Computed values

Calculations on the band of the Hf-O stretch of O bonded to C and Hf (mixed with the skeletal bend at O bonded to C and Hf; rock of CH3 bonded to C; the higher in wavenumber of 2 such; one mode per cell) at the reacting site after the step O-H* + Hf(OEt)4 → O-Hf(OEt)3* + EtOH on (101) surface of α-cristobalite SiO2 with 4.9 Q³ silanols/nm² (simulation cell of 1.6 nm²) with r2SCAN+rVV10 (remark: such values missed their lab check in r2SCAN+rVV10; the product may have lower forms) yield a ν̃_harm of 554 1/cm and a harmonic wavenumber with deuterium substituted for hydrogen of 503 1/cm.